First-principles data

monoclinic hafnium oxide (space group P2₁/c), substitutional Tc on the Hf site, charge 0, spin 3/2, about C1 symmetry, nucleus: Tc with 6 O at 1.93 to 2.16 Å, part of the defect and with the most spin by PBEsol on HSE06 geometries -> net spin on the atom (in its Voronoi cell) 2.275 electrons
4H-SiC (space group P63mc, #186), Tc incorporated on the Si sublattice (Tc_Si), 4H polytype, charge 0, spin 1/2, on the quasi-cubic site of Si, about C1 symmetry, nucleus: Si with 4 C at 1.87 to 1.89 Å, 3.1 Å from the atom with the most spin by r²SCAN on HSE06 geometries -> net spin on the atom (in its Voronoi cell) 0.010 electrons
ordered Hf0.5Zr0.5O2 (space group Pc, #7), Sr–N defect pair (Sr_Hf–N_O), polar orthorhombic phase, Hf and Zr in alternate (001) planes, charge 0, spin 1/2, on the O site with 2 Hf and 1 Zr at a mean 2.11 Å, about C1 symmetry, nucleus: Hf with 7 O at 2.03 to 2.37 Å, 3.0 Å from the atom with the most spin by DD-PBE0 on HSE06 geometries -> net spin on the atom (in its Voronoi cell) 0.008 electrons
zinc-blende GaP, W incorporated on the Ga sublattice (W_Ga), charge +1, spin 1, about Td symmetry, nucleus: Ga with 4 P at 2.35 to 2.40 Å, 3.89 Å from the atom with the most spin, mean of 12 alike by DD-PBE0 on HSE06 geometries -> net spin on the atom (in its Voronoi cell) 0.025 electrons
zinc-blende Si0.5Ge0.5 (space group F-43m, #216), Co incorporated on the Si sublattice (Co_Si), an ordered alloy, charge -1, spin 1, about Cs symmetry, nucleus: Si with 4 Ge at 2.39 to 2.41 Å, 3.93 Å from the atom with the most spin, mean of 4 alike by DD-PBE0 on HSE06 geometries -> net spin on the atom (in its Voronoi cell) 0.023 electrons